{"compound": "CuInSe2, doped with 10^20.7 cm⁻³ Zn, grown at 950 °C with anion share 1 and copper share 1", "method": "HSE with 33% exact exchange", "log₁₀ of the valence-band hole concentration in cm⁻³": 20.04, "thermal ionisation energy of the acceptor [eV]": 0.0386, "common logarithm of the solubility per cubic centimeter": 21.16, "chemical-potential supersaturation [eV]": -0.112}
{"compound": "Sr6Ni4Ga2O17", "space_group": "P-1", "method": "r²SCAN+U", "cell volume per atom [Å3/atom]": 12}
{"compound": "hexagonal Pd6Ga2P", "space_group": "P-62m", "method": "BEEF-vdW", "ΔE_f [eV/atom]": -0.6}
{"compound": "hexagonal Y2Al5C5", "space_group": "P-6m2", "system": "interstitial helium atom (He_i)", "method": "GGA-PBEsol", "binding energy of a single interstitial He atom [eV]": -0.93, "partial atomic volume of a single added He atom [Å3]": 3.5, "change in total magnetic moment of the cell on adding one He atom [Bohr magnetons]": 0.00}
{"compound": "Si: the Si(001) surface with 1 C, 3 O and 2 H added, structure d3628c", "method": "Our DFT code (PBEsol)", "energy relative to the initial configuration [eV]": -0.70}
{"compound": "Ba2HfZrO6", "space_group": "Fm-3m", "method": "r²SCAN", "cell volume per atom [Å3/atom]": 15}
{"compound": "rhombohedral GdCuO3", "space_group": "R-3c", "method": "r²SCAN", "maximum on-site magnetic moment [Bohr magnetons]": 6.86, "spontaneous magnetization [T]": 0.00, "E(lowest non-FM order) − E(FM) [meV per magnetic atom]": -62}
{"compound": "Cd-doped GaSe (10^15.3 cm⁻³) grown at 600 °C with an anion share of 1", "method": "Our DFT code (r²SCAN)", "remark": "an upper limit", "log₁₀ of the concentration of compensating charges in cm⁻³": 12}
{"compound": "Au on the Pd(100) seed (−2% strain, 0.3 ML/s deposition at 330 K)", "method": "VASP (PBE)", "terrace migration barrier [eV]": 0.552, "step-descent barrier [eV]": 0.488, "log10 of the island density in cm⁻²": 12.67, "bare seed fraction at 1 ML [%]": 5.52, "atoms exchanged into the seed [%]": 0.0}
{"compound": "hexagonal ZrBeSi", "space_group": "P63/mmc", "method": "r²SCAN+rVV10", "cell volume per atom [Å3/atom]": 14}
{"compound": "rhombohedral NaBaH3", "space_group": "R-3c", "method": "GGA-PBE", "magnetic moment per atom [μB/atom]": 0.0}
{"compound": "tetragonal SrAlBS4", "space_group": "P4/nbm", "method": "GGA-PBE", "ΔE_f [eV/atom]": -1.1}
{"compound": "vacancy-ordered double perovskite Cs2ZrI6", "method": "r²SCAN+rVV10", "computed E_g [eV]": 2.0}
{"compound": "rhombohedral Sc2CI2", "space_group": "R-3m", "method": "optB86b-vdW", "cell volume per atom [Å3/atom]": 23}
{"compound": "NiThN2", "space_group": "P-421m", "method": "r²SCAN", "ΔE_f [eV/atom]": -1.1}
{"compound": "CaLa2H8", "space_group": "P-3m1", "method": "r²SCAN", "ΔE_f [eV/atom]": -0.7}